single tungsten adatom on Ta(110) whose surface layer is a quarter Ga; r²SCAN+rVV10 (remark: the added element's arrangement is assumed); energy change for site exchange with a surface atom: -1.518 eV
a-InZnO (In:Zn = 1:3), O atom (bonded to 3 In and 1 Zn; 2.89 Å from the defect) at an O vacancy (charge +2; the missing O was bonded to 2 In and 2 Zn; nearest metals Zn at 2.3 Å, Zn at 2.4 Å, In at 2.5 Å, In at 2.6 Å and Zn at 2.9 Å); HSE06 on r²SCAN geometries (remark: such values missed their lab check; a learned potential made the glass); C_Q(¹⁷O): 3.50 MHz